{"compound": "rhombohedral PbGe₂C", "space_group": "R3m", "method": "DFT (r2SCAN)", "density of electronic states g(E) within roughly 0.2 eV on either side of the Fermi level [states/eV per atom]": 0.085}
{"compound": "MoReS2Se2", "space_group": "R3m", "method": "LAK", "density of electronic states g(E) within roughly 0.2 eV on either side of the Fermi level [states/eV per atom]": 0.467}
{"compound": "orthorhombic ordered Zr₀.₅Ti₀.₅Si", "space_group": "Pmn2₁", "method": "vdW-DF-C09", "density of electronic states g(E) within roughly 0.2 eV on either side of the Fermi level [states/eV per atom]": 0.293}
{"compound": "orthorhombic ordered Ta₀.₂₅Nb₀.₇₅Bi", "space_group": "Pmm2", "system": "-2% uniaxial strain along [001]", "method": "DFT (PBE)", "density of electronic states g(E) within roughly 0.2 eV on either side of the Fermi level [states/eV per atom]": 0.293, "total energy per atom referenced to zero strain [meV per atom]": 2.482, "σ_uniaxial (tensile > 0) [GPa]": -1.738}
{"compound": "trigonal Hg₂AsBr", "space_group": "P3m1", "method": "PBE+D3(BJ)", "density of electronic states g(E) within roughly 0.2 eV on either side of the Fermi level [states/eV per atom]": 0.146}
{"compound": "orthorhombic ScTaV₂Re₂", "space_group": "Imm2", "method": "optB88-vdW", "density of electronic states g(E) within roughly 0.2 eV on either side of the Fermi level [states/eV per atom]": 0.481}
{"compound": "BC2As", "space_group": "Pmm2", "system": "+2% biaxial strain in the (100) plane, other dimensions held", "method": "DFT-LDA", "density of electronic states g(E) within roughly 0.2 eV on either side of the Fermi level [states/eV per atom]": 0.027, "total energy per atom referenced to zero strain [meV per atom]": 14.41, "mean in-plane stress (negative in compression) [GPa]": 12.51}
{"compound": "trigonal TaWS₂Se₂", "space_group": "P3m1", "system": "+3% biaxial strain in the (0001) plane", "method": "PBE+D3(BJ)", "density of electronic states g(E) within roughly 0.2 eV on either side of the Fermi level [states/eV per atom]": 0.434, "total energy per atom referenced to zero strain [meV per atom]": 25.02, "mean in-plane stress (negative in compression) [GPa]": 6.696}
{"compound": "rhombohedral iron sesquisulfide (Fe₂S₃)", "space_group": "R-3c", "system": "+1.6% biaxial strain in the (0001) plane", "method": "revTPSS", "remark": "doubtful", "density of electronic states g(E) within roughly 0.2 eV on either side of the Fermi level [states/eV per atom]": 0.251}
{"compound": "CoAu2Ag", "space_group": "Pmm2", "system": "+1% biaxial strain in the (001) plane", "method": "DFT-LDA", "density of electronic states g(E) within roughly 0.2 eV on either side of the Fermi level [states/eV per atom]": 1.189, "mean magnitude of the group velocity on the Fermi surface [10⁵ m/s]": 2.518, "spin polarization near the Fermi level [%]": -73.04, "largest atomic spin magnetic moment [μB]": 1.766}
{"compound": "orthorhombic TaGeSi", "space_group": "Fdd2", "method": "SCAN", "density of electronic states g(E) within roughly 0.2 eV on either side of the Fermi level [states/eV per atom]": 0.268}
{"compound": "hexagonal WHfS₂Se₂", "space_group": "P-6m2", "method": "DFT-LDA", "density of electronic states g(E) within roughly 0.2 eV on either side of the Fermi level [states/eV per atom]": 0.215}
{"compound": "InGa2Bi3", "space_group": "I-4m2", "system": "+1% biaxial strain in the (001) plane", "method": "DFT (PBE)", "density of electronic states g(E) within roughly 0.2 eV on either side of the Fermi level [states/eV per atom]": 0.144, "total energy per atom referenced to zero strain [meV per atom]": 0.958, "mean in-plane stress (negative in compression) [GPa]": 0.438}
{"compound": "cubic ordered Al₀.₂₅In₀.₇₅", "space_group": "Pm-3m", "method": "WC", "remark": "doubtful", "density of electronic states g(E) within roughly 0.2 eV on either side of the Fermi level [states/eV per atom]": 0.511, "mean magnitude of the group velocity on the Fermi surface [10⁵ m/s]": 11.77}
{"compound": "rhombohedral InSbTe₃", "space_group": "R3m", "system": "+2% uniaxial strain along [11-20], other dimensions held", "method": "PBE+D3(BJ)", "remark": "doubtful", "density of electronic states g(E) within roughly 0.2 eV on either side of the Fermi level [states/eV per atom]": 0.149}
{"compound": "Nb2Zr2TiN5", "space_group": "R-3m", "method": "rev-vdW-DF2", "remark": "doubtful: the k-mesh, or the interpolation on it, may be too coarse", "density of electronic states g(E) within roughly 0.2 eV on either side of the Fermi level [states/eV per atom]": 0.360}
{"compound": "cubic AuCuPtSn", "space_group": "F-43m", "method": "LAK", "density of electronic states g(E) within roughly 0.2 eV on either side of the Fermi level [states/eV per atom]": 0.317, "mean magnitude of the group velocity on the Fermi surface [10⁵ m/s]": 10.87}
{"compound": "froodite (Bi₂Pd)", "system": "started as C2/m", "method": "PBE+D3(BJ)", "density of electronic states g(E) within roughly 0.2 eV on either side of the Fermi level [states/eV per atom]": 0.372}
{"compound": "cubic PtFeNi₆", "space_group": "Fm-3m", "system": "+1.5% biaxial strain in the (001) plane", "method": "DFT (PBEsol)", "density of electronic states g(E) within roughly 0.2 eV on either side of the Fermi level [states/eV per atom]": 1.159, "spin polarization near the Fermi level [%]": -68.47, "largest atomic spin magnetic moment [μB]": 2.977, "total energy per atom referenced to zero strain [meV per atom]": 4.061, "mean in-plane stress (negative in compression) [GPa]": 3.832}
{"compound": "orthorhombic TaW₂CN₂", "space_group": "Amm2", "method": "DFT (r2SCAN)", "density of electronic states g(E) within roughly 0.2 eV on either side of the Fermi level [states/eV per atom]": 0.340}
{"compound": "orthorhombic FeCoMnNi", "space_group": "Pmmm", "system": "-2% uniaxial strain along [100]", "method": "DFT (PBEsol)", "density of electronic states g(E) within roughly 0.2 eV on either side of the Fermi level [states/eV per atom]": 1.398, "mean magnitude of the group velocity on the Fermi surface [10⁵ m/s]": 2.540, "spin polarization near the Fermi level [%]": 36.03, "largest atomic spin magnetic moment [μB]": 1.613, "total energy per atom referenced to zero strain [meV per atom]": 2.629, "σ_uniaxial (tensile > 0) [GPa]": -3.875}
{"compound": "monoclinic Ti₂V₂Si₃Pd", "space_group": "Pm", "method": "DFT (PBEsol)", "density of electronic states g(E) within roughly 0.2 eV on either side of the Fermi level [states/eV per atom]": 0.745}
{"compound": "V2WC3", "space_group": "I4/mmm", "method": "DFT (PBE)", "density of electronic states g(E) within roughly 0.2 eV on either side of the Fermi level [states/eV per atom]": 0.526}
{"compound": "orthorhombic Mn₂Fe₃Co₃", "space_group": "Pmm2", "system": "+3.6% uniaxial strain along [100]", "method": "DFT (PBEsol)", "remark": "doubtful", "density of electronic states g(E) within roughly 0.2 eV on either side of the Fermi level [states/eV per atom]": 1.263, "spin polarization near the Fermi level [%]": 14.22, "largest atomic spin magnetic moment [μB]": 1.825, "total energy per atom referenced to zero strain [meV per atom]": 14.21, "σ_uniaxial (tensile > 0) [GPa]": 12.12}